Computed values

[r2SCAN+rVV10] La5PdSe4 (space group I4/mmm): modulus of elasticity in shear = 33 GPa, Young's modulus of elasticity = 85 GPa
[r2SCAN+rVV10] HfTi3N2 (space group Amm2): modulus of elasticity in shear = 113 GPa, Young's modulus of elasticity = 289 GPa
[r2SCAN+rVV10] SrIBr (strontium bromoiodide) (space group #62): net spin moment = 0.0 μ_B/atom
[DFT-r2SCAN] MoTaTi (space group #12), (20-1) slab: work function = 4.6 eV